DFT results

[r²SCAN] Ag4Au3Ga in Immm, #71: bare conduction-electron plasma energy Ep = 7.80 eV, lowest principal unscreened plasma frequency = 7.27 eV, localized surface plasmon resonance quality factor −ε1/ε2 at 633 nm = 3.3, solar absorptance at zero transmittance = 17 %, luminous transmittance T_lum for a 10 nm thin film = 46 %, width of the hyperbolic region = 0.00 eV
[r²SCAN] Sc8Mo in I4/mmm: electron population outside the atomic regions per formula unit = 0.45
[r²SCAN] Y5Ni2Bi in I4/mcm, #140: lightness in the CIE L*a*b* color space = 75, CIELAB a* (+ red, − green) = 3, colour coordinate b* = 7, chroma C* = 8
[r²SCAN] La2Pt3ZnSi4 in P-4m2: shear modulus = 64.0 GPa, Young's modulus (Y) = 167 GPa, negative ratio of transverse to axial strain = 0.30, theoretical density = 9.44 g/cm3, hydrostatic bulk modulus = 139 GPa, universal anisotropy index (5G_V/GR + KV/KR − 6) = 0.28
[r²SCAN] Mg14AlSi in Amm2, #38: Al 3p projected DOS at the Fermi level (states/eV per Al atom) = 0.33, Si 3p projected DOS at the Fermi level (states/eV per Si atom) = 0.49
[r2SCAN+rVV10] Ba2SrSbN in P4/mmm: N 2p orbital occupancy per atom = 4.8, N 2p-band center vs. EF (occupied states) = -1.29 eV
[r²SCAN] ScRuAl in I4mm, #107: magnitude of CQ(Ru) = 41.4 MHz, position of the highest-frequency peak in the ruthenium NQR spectrum = 12.4 MHz, principal EFG component Vzz at the Al site = -0.38 ×10²¹ V/m², (Vxx − Vyy)/Vzz at the Al site = 0.00, magnitude of CQ(Al) = 1.35 MHz, position of the highest-frequency peak in the aluminum NQR spectrum = 0.404 MHz
[r2SCAN+U] CrV3(PO4)6 in R3, #146: electron effective mass = 8.70 m₀
[r2SCAN+rVV10] In6SnBi4 in P-6m2, #187: Sn 5p-band center vs. EF (occupied states) = -3.09 eV, Bi 6s orbital occupancy per atom = 1.8, Bi 6s-band center vs. EF (occupied states) = -10.75 eV, Bi 6p orbital occupancy per atom = 3.0, Bi 6p-band center vs. EF (occupied states) = -2.82 eV
[r2SCAN+rVV10] Y6Bi2As3Te in C2/m, #12: σ_abs/V for a small spherical nanoparticle in water at λ = 400–700 nm = 10 μm²/μm³, σ_abs/V for a small spherical nanoparticle in water at λ = 700–1350 nm = 4.5 μm²/μm³
[r2SCAN with spin–orbit coupling] TlGeS2 in Pnma, #62: SOC-induced valence-band spin splitting = 0.00 meV, valence-band spin-splitting coefficient α = 0.00 eV Å, conduction-electron spin splitting = 0.00 meV, conduction-band spin-splitting constant α = 0.00 eV Å
[r2SCAN+U] MnTiO3 in P-1: mh* (15° from b*) = 2.0 m₀, hole effective mass at 26° from [1−1−1] = 9.1 m₀, hole effective mass at 15° from [101] = 16 m₀